Relaxed structures from a DFT study of interstitial F at the Al core of the 30° Shockley partial in AlP (F-43m)

They can include metastable forms and reference structures, such as a clean host or a free molecule. Learned potentials proposed many of the starting structures, and made any amorphous part.

The defect in the dipole's cell (Al288FP288, charge -1), relaxed in r2SCAN:
577
Lattice="20.7067 -18.9869 0.9243 19.6401 18.9869 -0.847 0 0 15.4947" pbc="T T T"
P 12.064 9.082 -0.361
Al 27.741 9.87 -0.303
P 16.6 5.922 -0.199
P 23.321 5.914 -0.172
Al 18.843 6.704 -0.168
Al 25.552 6.701 -0.223
P 18.814 9.074 -0.179
P 25.518 9.073 -0.226
Al 14.316 9.868 -0.243
Al 21.052 9.86 -0.175
P 14.344 12.241 -0.217
Al 23.283 13.018 -0.17
Al 23.396 3.541 -0.12
P 21.053 12.232 -0.139
Al 16.59 13.03 -0.144
P 16.659 15.402 -0.056
P 23.307 15.39 -0.096
Al 14.696 0.402 0.034
Al 18.905 16.206 -0.037
P 12.533 -0.446 0.124
Al 12.558 -2.821 0.27
Al 10.36 -6.08 0.449
P 30.61 -3.498 0.395
Al 30.549 -5.866 0.475
P 10.397 -3.753 0.453
P 8.1 -6.759 0.573
Al 5.88 -2.794 0.684
Al 32.84 -2.742 0.813
P 5.932 -0.411 0.816
Al 3.774 0.428 0.923
P 39.81 -0.405 1.029
Al 37.586 0.393 1.093
P 33.013 -0.375 1.191
P 4.088 2.783 1.161
Al 6.363 3.553 1.224
P 6.42 5.922 1.324
Al 33.316 3.621 1.421
P 33.355 5.985 1.458
Al 8.681 6.688 1.496
P 9.254 -0.593 1.612
P 11.03 2.713 1.606
P 31.092 2.937 1.576
P 13.215 5.917 1.648
Al 28.884 6.76 1.6
P 28.869 9.122 1.618
Al 10.942 9.896 1.56
Al 13.271 3.547 1.719
P 26.672 5.933 1.708
Al 15.464 6.707 1.725
P 15.447 9.078 1.705
Al 24.402 9.857 1.718
P 17.798 2.759 1.821
P 24.513 2.761 1.824
Al 20.037 3.544 1.83
Al 26.737 3.555 1.756
P 19.965 5.915 1.775
Al 22.202 6.701 1.764
P 22.169 9.073 1.757
Al 17.692 9.865 1.756
P 17.707 12.237 1.794
P 24.395 12.228 1.75
Al 19.946 13.029 1.808
P 29.035 -0.347 1.918
Al 24.65 0.385 1.919
P 20.001 15.402 1.892
Al 22.235 16.206 1.868
P 15.722 -0.399 2.023
P 22.424 -0.411 1.959
Al 11.36 0.384 1.979
Al 17.948 0.393 1.973
P 18.091 -16.216 2.131
Al 20.322 -15.417 2.091
P 20.351 -3.555 2.089
Al 15.856 -2.769 2.127
Al 22.607 -2.784 2.053
P 20.392 -13.044 2.166
Al 22.631 -12.253 2.172
Al 15.94 -12.234 2.226
P 15.945 -9.865 2.249
P 22.656 -9.881 2.198
Al 18.177 -9.081 2.203
Al 24.901 -9.09 2.237
P 18.158 -6.711 2.184
P 24.895 -6.723 2.204
Al 20.396 -5.923 2.16
P 13.636 -3.571 2.228
P 27.106 -3.588 2.221
Al 29.342 -2.707 2.224
Al 31.099 0.67 2.207
Al 13.677 -5.944 2.268
Al 27.146 -5.936 2.283
Al 9.224 -2.898 2.304
P 29.409 -9.914 2.376
Al 11.469 -9.109 2.379
P 11.455 -6.745 2.41
P 31.671 -6.709 2.442
Al 6.98 -5.979 2.519
Al 33.927 -5.938 2.638
P 6.997 -3.613 2.571
Al 7.243 0.396 2.625
P 33.996 -3.568 2.736
Al 36.255 -2.782 2.818
P 2.749 -0.405 2.871
Al 0.536 0.404 2.927
P 36.469 -0.413 3.01
Al 34.241 0.36 3.112
P 7.544 2.716 3.145
P 34.392 2.757 3.324
Al 32.239 6.747 3.414
Al 9.826 3.462 3.478
Al 30.033 3.682 3.55
P 9.82 5.854 3.461
P 29.992 6.036 3.533
P 12.067 9.075 3.519
Al 12.065 6.691 3.565
Al 25.553 6.714 3.646
P 25.523 9.086 3.646
Al 14.316 9.869 3.633
Al 27.75 9.886 3.566
P 14.406 2.753 3.694
P 27.847 2.783 3.7
Al 16.658 3.543 3.74
Al 23.391 3.549 3.749
P 16.594 5.914 3.676
P 23.324 5.922 3.7
Al 18.838 6.701 3.706
P 18.815 9.074 3.694
Al 21.054 9.863 3.698
P 14.338 12.243 3.663
P 21.064 12.238 3.734
Al 16.585 13.029 3.734
Al 23.298 13.031 3.703
P 21.164 2.755 3.775
P 16.647 15.401 3.831
P 23.356 15.409 3.776
Al 18.89 16.204 3.842
P 19.086 -0.404 3.903
P 25.744 -0.406 3.892
Al 14.54 0.393 3.927
Al 21.308 0.384 3.88
Al 27.964 0.397 3.856
P 21.433 -16.209 4.022
Al 23.678 -15.412 4.03
P 23.697 -3.562 4.049
Al 19.217 -2.773 4.014
P 12.279 -0.41 4.044
Al 16.971 -15.425 4.082
P 17.041 -13.045 4.149
P 23.752 -13.041 4.113
Al 19.272 -12.251 4.111
P 19.291 -9.877 4.137
Al 21.531 -9.086 4.131
P 21.516 -6.716 4.108
Al 17.037 -5.931 4.122
Al 23.763 -5.929 4.126
P 16.986 -3.562 4.057
Al 12.492 -2.776 4.148
Al 25.941 -2.773 4.083
Al 26.002 -12.253 4.175
P 26.036 -9.878 4.188
Al 14.829 -9.091 4.198
P 14.809 -6.723 4.188
P 28.309 -6.711 4.242
P 30.582 -3.455 4.249
P 12.603 -9.881 4.285
Al 28.291 -9.09 4.293
Al 10.306 -5.919 4.33
Al 30.55 -5.852 4.34
P 10.257 -3.51 4.341
P 8.093 -6.733 4.445
Al 5.955 -2.791 4.552
P 6.226 -0.415 4.642
Al 32.865 -2.758 4.675
Al 3.959 0.396 4.769
Al 31.156 0.649 4.788
P 39.752 -0.407 4.914
Al 37.535 0.397 4.983
P 4.12 2.765 5.026
P 33.216 -0.437 5.092
Al 6.382 3.542 5.08
P 6.429 5.916 5.184
Al 33.339 3.622 5.287
P 33.361 5.985 5.335
Al 8.687 6.685 5.364
Al 10.942 9.904 5.43
P 10.986 2.681 5.505
P 31.131 2.912 5.466
P 13.204 5.898 5.527
Al 28.876 6.772 5.482
P 28.865 9.131 5.492
Al 13.247 3.522 5.604
Al 26.719 3.567 5.618
P 19.966 5.915 5.647
P 26.664 5.942 5.58
Al 15.456 6.696 5.6
Al 22.201 6.701 5.637
P 15.445 9.07 5.579
P 22.168 9.071 5.631
Al 17.69 9.861 5.63
Al 24.4 9.855 5.592
P 24.39 12.224 5.628
P 17.801 2.759 5.691
P 24.5 2.76 5.692
Al 20.038 3.545 5.701
P 17.708 12.233 5.666
Al 19.947 13.028 5.678
Al 22.24 16.21 5.727
P 15.737 -0.406 5.833
P 22.402 -0.408 5.841
P 29.201 -0.344 5.772
Al 17.956 0.393 5.814
Al 24.623 0.386 5.806
P 20.005 15.402 5.759
P 18.079 -16.214 6.006
Al 20.313 -15.414 5.967
P 20.388 -13.041 6.041
Al 22.628 -12.244 6.048
Al 20.389 -5.929 6.039
P 20.321 -3.56 5.973
P 27.127 -3.535 6.043
Al 15.853 -2.774 5.979
Al 22.559 -2.776 5.964
Al 15.944 -12.233 6.1
P 15.945 -9.864 6.129
P 22.658 -9.873 6.071
Al 18.176 -9.083 6.079
Al 24.906 -9.084 6.114
P 18.152 -6.713 6.064
P 24.904 -6.711 6.081
Al 13.68 -5.95 6.123
Al 27.155 -5.91 6.147
P 13.635 -3.58 6.058
Al 29.375 -2.692 6.116
Al 11.237 0.372 6.063
P 29.414 -9.918 6.25
Al 11.468 -9.113 6.219
P 11.456 -6.751 6.214
P 31.667 -6.695 6.311
Al 6.976 -5.989 6.406
Al 9.197 -2.893 6.406
Al 33.924 -5.936 6.523
P 6.975 -3.628 6.484
P 33.974 -3.566 6.63
Al 36.236 -2.776 6.702
P 2.773 -0.398 6.674
Al 7.118 0.417 6.714
Al 0.553 0.404 6.757
P 36.44 -0.406 6.924
P 7.505 2.751 7.04
P 9.206 -0.584 7.084
Al 34.219 0.41 7.051
P 34.398 2.786 7.209
P 9.815 5.862 7.335
Al 32.231 6.756 7.286
Al 9.803 3.477 7.366
Al 30.005 3.643 7.396
P 29.994 6.007 7.396
Al 12.061 6.699 7.439
P 12.065 9.084 7.391
Al 27.74 9.872 7.444
P 16.6 5.921 7.549
Al 25.546 6.708 7.524
P 25.515 9.077 7.521
Al 14.318 9.868 7.507
P 14.343 12.241 7.538
Al 27.994 0.418 7.649
P 14.431 2.756 7.565
P 27.821 2.787 7.554
Al 23.388 3.543 7.626
Al 16.669 3.554 7.611
P 23.317 5.916 7.575
Al 18.842 6.703 7.579
P 18.815 9.074 7.569
Al 21.052 9.861 7.572
P 21.053 12.232 7.609
Al 16.59 13.03 7.606
Al 23.284 13.019 7.577
P 25.769 -0.394 7.737
P 21.156 2.755 7.651
P 16.653 15.401 7.7
P 23.308 15.39 7.652
Al 18.902 16.206 7.714
P 19.048 -0.4 7.783
Al 14.695 0.401 7.781
Al 21.279 0.385 7.763
P 21.438 -16.211 7.887
Al 23.686 -15.415 7.89
P 16.952 -3.558 7.932
P 23.703 -3.557 7.917
Al 19.181 -2.769 7.891
Al 25.951 -2.759 7.93
P 12.532 -0.446 7.872
Al 16.981 -15.418 7.964
P 17.043 -13.041 8.025
P 23.754 -13.044 7.977
Al 26.007 -12.265 8.041
Al 19.274 -12.25 7.987
P 19.294 -9.877 8.011
Al 21.532 -9.087 8.006
P 21.517 -6.717 7.982
Al 17.021 -5.929 7.997
Al 23.761 -5.926 8.002
Al 12.559 -2.821 8.018
P 26.036 -9.888 8.06
Al 14.815 -9.087 8.072
P 14.789 -6.716 8.064
P 28.298 -6.709 8.107
P 30.554 -3.466 8.139
P 12.581 -9.86 8.159
Al 28.288 -9.093 8.161
Al 10.36 -6.08 8.197
Al 30.541 -5.86 8.218
P 10.397 -3.753 8.2
P 8.1 -6.758 8.32
Al 5.882 -2.794 8.432
Al 32.824 -2.726 8.558
P 5.933 -0.411 8.564
Al 3.774 0.428 8.671
P 39.812 -0.407 8.778
Al 37.59 0.392 8.846
P 33.01 -0.367 8.93
P 4.087 2.782 8.908
Al 6.363 3.551 8.97
P 6.42 5.92 9.069
Al 33.311 3.613 9.166
P 33.35 5.979 9.204
Al 8.684 6.678 9.24
P 31.084 2.927 9.316
Al 28.881 6.763 9.348
Al 10.939 9.909 9.306
P 9.255 -0.594 9.36
P 11.031 2.712 9.353
P 13.215 5.917 9.396
P 28.867 9.124 9.365
Al 13.271 3.547 9.467
Al 26.727 3.56 9.505
P 19.965 5.915 9.523
P 26.668 5.936 9.452
Al 15.464 6.706 9.474
Al 22.2 6.702 9.512
P 15.448 9.077 9.454
P 22.169 9.074 9.505
Al 17.692 9.864 9.505
Al 24.401 9.859 9.468
P 17.708 12.236 9.542
P 24.395 12.229 9.498
P 29.006 -0.416 9.607
P 17.796 2.759 9.569
P 24.506 2.758 9.566
Al 20.034 3.544 9.58
Al 19.946 13.028 9.556
P 20.002 15.401 9.64
Al 22.236 16.205 9.615
P 22.416 -0.406 9.7
Al 11.361 0.383 9.727
Al 17.945 0.392 9.723
Al 24.646 0.385 9.671
Al 20.323 -15.418 9.84
P 20.305 -3.563 9.832
Al 22.536 -2.776 9.825
P 15.72 -0.4 9.772
P 18.092 -16.217 9.88
P 20.391 -13.045 9.914
Al 22.631 -12.255 9.921
P 22.655 -9.884 9.945
Al 18.172 -9.087 9.95
P 18.148 -6.717 9.93
Al 20.383 -5.932 9.911
P 27.095 -3.562 9.881
Al 15.855 -2.77 9.878
Al 31.068 0.65 9.914
Al 15.936 -12.238 9.973
P 15.94 -9.869 9.996
Al 24.901 -9.096 9.987
P 24.89 -6.725 9.953
Al 13.677 -5.945 10.016
Al 27.138 -5.93 10.019
P 13.635 -3.572 9.977
Al 29.338 -2.732 10.027
P 29.415 -9.928 10.115
Al 11.468 -9.11 10.126
Al 9.226 -2.898 10.052
P 11.455 -6.746 10.157
P 31.659 -6.688 10.192
Al 6.981 -5.978 10.268
P 6.999 -3.613 10.318
Al 33.918 -5.93 10.387
Al 7.244 0.396 10.372
P 33.96 -3.559 10.489
Al 36.232 -2.781 10.567
P 2.75 -0.406 10.619
Al 0.536 0.402 10.677
P 36.461 -0.413 10.756
Al 34.233 0.36 10.863
P 7.544 2.716 10.892
P 34.388 2.756 11.07
Al 9.826 3.461 11.226
P 9.82 5.853 11.209
Al 32.236 6.744 11.162
Al 30.027 3.678 11.29
P 29.99 6.033 11.278
Al 12.064 6.694 11.31
P 12.065 9.079 11.261
Al 27.75 9.885 11.315
P 14.406 2.753 11.442
P 27.842 2.774 11.429
P 16.594 5.913 11.424
P 23.323 5.922 11.446
Al 25.554 6.713 11.396
P 18.816 9.073 11.442
P 25.524 9.085 11.393
Al 14.314 9.872 11.379
Al 21.054 9.863 11.447
P 14.335 12.247 11.407
P 21.163 2.754 11.523
Al 16.658 3.542 11.49
Al 23.39 3.55 11.497
Al 18.839 6.7 11.455
P 21.065 12.238 11.481
Al 16.582 13.03 11.48
Al 23.299 13.03 11.451
P 23.357 15.408 11.523
P 25.728 -0.417 11.63
Al 21.307 0.383 11.634
Al 27.95 0.384 11.566
P 16.643 15.402 11.571
Al 18.887 16.204 11.586
Al 25.873 -2.797 11.741
P 19.086 -0.405 11.652
Al 14.541 0.392 11.677
P 21.432 -16.212 11.771
Al 16.968 -15.427 11.829
Al 23.677 -15.416 11.777
P 16.984 -3.563 11.81
P 23.641 -3.575 11.774
Al 19.214 -2.773 11.779
P 12.279 -0.41 11.793
P 17.036 -13.048 11.896
P 23.749 -13.047 11.86
Al 19.268 -12.256 11.858
Al 26 -12.261 11.921
P 19.284 -9.882 11.884
P 26.033 -9.89 11.935
Al 14.827 -9.092 11.946
Al 21.523 -9.095 11.878
P 14.808 -6.725 11.936
P 21.502 -6.726 11.855
Al 17.036 -5.933 11.873
Al 23.746 -5.942 11.875
Al 12.494 -2.776 11.898
P 12.601 -9.883 12.032
Al 28.292 -9.111 12.026
P 28.31 -6.742 11.958
Al 10.307 -5.919 12.078
Al 30.53 -5.826 12.096
P 10.258 -3.51 12.089
P 30.502 -3.431 12.08
P 8.094 -6.734 12.193
Al 5.957 -2.791 12.3
Al 32.807 -2.753 12.431
P 6.227 -0.415 12.39
Al 3.96 0.395 12.517
Al 31.127 0.654 12.499
P 39.747 -0.407 12.661
Al 37.527 0.394 12.731
P 33.188 -0.429 12.831
P 4.12 2.763 12.774
Al 6.382 3.541 12.828
P 6.429 5.914 12.932
Al 33.334 3.623 13.032
P 33.361 5.986 13.082
Al 8.685 6.686 13.112
P 31.128 2.911 13.203
Al 28.879 6.767 13.231
P 28.866 9.128 13.239
Al 10.94 9.906 13.173
P 10.985 2.682 13.254
P 13.203 5.899 13.273
P 26.668 5.934 13.325
Al 15.455 6.697 13.346
P 15.443 9.071 13.324
Al 24.401 9.853 13.341
P 17.803 2.758 13.44
P 24.503 2.766 13.433
Al 13.246 3.523 13.351
Al 26.728 3.556 13.368
P 19.968 5.914 13.396
Al 22.203 6.699 13.386
P 22.169 9.07 13.379
Al 17.689 9.861 13.376
P 17.708 12.234 13.411
P 24.391 12.222 13.376
Al 19.947 13.028 13.425
P 29.186 -0.31 13.463
Al 20.041 3.543 13.452
P 20.005 15.402 13.502
Al 22.24 16.21 13.473
P 27.003 -3.696 13.59
P 15.74 -0.406 13.583
P 22.403 -0.415 13.587
Al 17.96 0.391 13.566
Al 24.617 0.393 13.553
Al 20.308 -15.42 13.714
P 20.343 -3.557 13.728
Al 15.857 -2.775 13.733
P 18.074 -16.218 13.753
P 20.38 -13.049 13.788
Al 22.619 -12.258 13.795
Al 15.943 -12.232 13.848
P 22.641 -9.892 13.818
Al 18.177 -9.082 13.828
P 24.863 -6.757 13.827
P 18.155 -6.712 13.813
Al 27.113 -6 13.849
Al 20.392 -5.925 13.794
P 13.638 -3.58 13.808
Al 22.597 -2.785 13.753
Al 11.237 0.374 13.812
P 15.945 -9.863 13.877
Al 24.884 -9.113 13.862
Al 13.681 -5.95 13.872
P 29.411 -9.917 13.996
Al 11.468 -9.114 13.967
P 11.458 -6.751 13.962
Al 29.162 -2.657 13.987
P 31.663 -6.697 14.053
Al 6.976 -5.99 14.154
P 6.975 -3.628 14.232
Al 9.196 -2.893 14.153
Al 33.917 -5.93 14.266
P 33.974 -3.56 14.363
Al 36.233 -2.775 14.442
P 2.772 -0.398 14.421
Al 0.551 0.403 14.503
Al 7.118 0.418 14.462
P 36.427 -0.404 14.669
P 9.206 -0.584 14.831
Al 34.2 0.41 14.795
P 7.505 2.752 14.789
P 34.393 2.787 14.955
Al 32.233 6.758 15.034
Al 9.802 3.481 15.114
Al 30.004 3.635 15.142
P 9.812 5.867 15.085
P 30 6.003 15.144
Al 12.061 6.698 15.184
P 14.431 2.757 15.311
P 27.827 2.782 15.304
F 28.101 -2.115 15.446
Al 28.001 0.394 15.401
P 21.163 2.753 15.4
Al 16.67 3.555 15.358
P 19.056 -0.402 15.533
P 25.75 -0.363 15.476
Al 21.291 0.381 15.512
P 21.437 -16.212 15.634
Al 23.685 -15.416 15.638
Al 19.202 -2.772 15.647
Al 26.224 -2.716 15.609
Al 16.976 -15.418 15.71
P 23.753 -13.047 15.725
Al 19.274 -12.248 15.734
P 21.533 -6.706 15.731
Al 17.026 -5.927 15.747
Al 23.776 -5.883 15.748
P 16.967 -3.556 15.683
P 23.828 -3.519 15.666
P 17.043 -13.04 15.772
Al 26.006 -12.267 15.79
P 19.297 -9.873 15.759
P 26.035 -9.892 15.807
Al 14.818 -9.085 15.82
Al 21.536 -9.078 15.754
P 14.793 -6.714 15.813
P 28.291 -6.704 15.846
P 12.584 -9.858 15.907
Al 28.285 -9.085 15.908
